When cubic sodium tantalate (Pm-3m) (biaxially strained by +3% in the (001) plane) is calculated with DFT (r2SCAN) (remark: doubtful), the hole mass (harmonic mean over directions) is 1.671 m_e.
When trigonal CoZnTe2 (P3m1) (biaxially strained by -0.75% in the (11-20) plane) is calculated with DFT-PBE, the mean Fermi velocity is 3.118 10⁵ m/s, the largest spin moment on one atom is 1.681 μB, the energy relative to the unstrained cell is 0.834 meV/atom and the mean in-plane stress, positive in tension is -0.565 GPa.